Simulation summary

We ran r²SCAN on La$_3$InS$_6$ in P2$_1$2$_1$2, no. 18 and found that its formation energy is -2.09 eV per atom.